Computed values

## single Pb atom on S-deficient freestanding monolayer 1H-MoS2, one S atom removed from the top surface, adsorbed from below
r2SCAN+rVV10 results
Bader charge of Pb: 1.05 e
Pb magnetic moment (Hirshfeld): 0.01 Bohr magnetons
total magnetization: 2 Bohr magnetons
shortest Pb-S distance: 2.66 Å
shortest Pb-Mo distance: 3.34 Å

## one Pb atom on free-standing monolayer 1H-WSe2 with one W vacancy, where it lands from above
r2SCAN+rVV10 results
Bader charge of Pb: 0.83 e
Pb magnetic moment (Hirshfeld): 0.00 Bohr magnetons
total magnetization: 0 Bohr magnetons
shortest Pb-Se distance: 2.69 Å

## interstitial Pb in amorphous InGaZnO4, charge state +2, averaged over cells
DFT-r2SCAN results
remark: a learned potential made the glass
Bader charge of Pb at the transition state of migration: 1.40 e
total magnetic moment at the transition state of migration: 0 Bohr magnetons
closest-atom distance from Pb in the transition-state configuration for migration: 2.21 Å
distortion energy of the amorphous matrix at the saddle point for migration: 4.85 eV

## interstitial Pb in amorphous SiO2, charge state +1, averaged over cells
DFT-r2SCAN results
remark: a learned potential made the glass
Bader atomic charge of Pb at the migration starting point: 0.88 e
initial-state total magnetic moment for migration: 1 Bohr magnetons
nearest-neighbor distance of Pb in the initial state of migration: 2.61 Å
strain energy of the amorphous host at the initial state of the hop: 0.35 eV